DFT results

We ran r²SCAN on La4RhLi3 [Pmm2] and found that its E_form is -0.10 eV per atom.
We ran GGA-PBEsol on Cu4MnS5 [I-4] and found that its computed bandgap is 0.00 eV.
We ran HSEsol on I2OSe [P2_1/m] (lattice fixed to that of SOI2) and found that its computed bandgap is 1.74 eV.
We ran HISS on SrMnZnP [P4/nmm] and found that its magnetization M is 1.18 μ_B/atom.